DFT results

DFT (r2SCAN) predicts that Sn9Si7 in P3m1 (at 4 GPa) has a density of states within about 0.4 eV of the Fermi level of 0.142 states/eV per atom.
HLE17 predicts that In3AlP2As2 in Cmm2 has a calculated band gap of 0.91 eV.
DFT (PBEsol) gives Sr6IrO in P-31m an energy of formation of -0.63 eV per atom.
DFT (LDA) predicts that tetragonal Mn-Ni-Cu compound MnNi6Cu in #123 has a density of states within about 0.2 eV of the Fermi level of 1.465 states/eV per atom, a spin polarisation near the Fermi level of -16.37 % and a largest spin moment on one atom of 2.868 μB.
mTASK gives tetragonal BaCrO4 (barium chromate) in #88 (at p = 2.5 GPa) a hole mass (harmonic mean over directions) of 2.410 m_e.
r2SCAN+rVV10 predicts that trigonal Rh-Ni-Cu compound Rh4NiCu5 in #156 has a density of states within about 0.2 eV of the Fermi level of 0.827 states/eV per atom, a spin polarisation near the Fermi level of -17.25 % and a largest spin moment on one atom of 0.827 μB.
DFT (r2SCAN) predicts that cubic Na-Hg compound NaHg in #221 has a density of states within about 0.2 eV of the Fermi level of 0.408 states/eV per atom, a mean Fermi velocity of 10.73 10⁵ m/s and an energy relative to the Cmcm structure of 8.57 meV/atom.
DFT (r2SCAN) predicts that monoclinic Ga5N2P2As in #5 (Imm2-ordered) has a lattice constant a of 5.164 Å, a lattice constant b of 24.96 Å, a lattice constant c of 3.653 Å, a density of 5.120 g/cm³ and a mean distance to the nearest neighbour of 2.188 Å.
DFT (r2SCAN) gives Zr2NbSi2 in P4/mbm (-3.6% uniaxial strain along [110], other dimensions held) a calculated band gap of 0.00 eV.
DFT (LDA) gives MnCu2Sb in Fm-3m a density of states within about 0.2 eV of the Fermi level of 0.505 states/eV per atom, a mean Fermi velocity of 4.207 10⁵ m/s, a spin polarisation near the Fermi level of -47.11 % and a largest spin moment on one atom of 3.477 μB.
rVV10 gives C2H9N4Te4P in Cc a hole mass (harmonic mean over directions) of 0.799 m_e.
GAM predicts that Ag4Sn in C2/m (remark: doubtful) has a density of states within about 0.2 eV of the Fermi level of 0.279 states/eV per atom.
DFT (r2SCAN) predicts that cubic perovskite strontium ferrate(IV) has a volume of 11.3 Å³ per atom.
WC predicts that GaAlAsSb in Pmc21 has an energy of formation of -0.23 eV per atom.
DFT (PBEsol) predicts that monoclinic Hf5TaC6 (hafnium tantalum carbide) in #12 has an energy of formation of -0.99 eV per atom.
MS-B86bl predicts that orthorhombic Mg2MnPN4 in #42 has a largest spin moment on one atom of 3.548 μB.